RuCl2(CO)* on N-precovered Ru(0001), 5.9 N nm⁻², 1.02 nm² cell; r2SCAN+rVV10//rev-vdW-DF2 (remark: the same calculation in rev-vdW-DF2 missed its lab check on clean surfaces; the layer rearranges into a higher form than its reference, and a lower one may exist; an adsorbed state may be short-lived); shift in adsorption energy vs. the clean surface (positive if weaker) 1.12 eV
OH adsorbed on Mo(110) precovered with 1.7 (CH3)3CN per nm², 1.75 nm² cell; rev-vdW-DF2 (remark: this method missed its lab check on clean surfaces; the clean surface's cell may differ in width); shift in adsorption energy vs. the clean surface (positive if weaker) 0.01 eV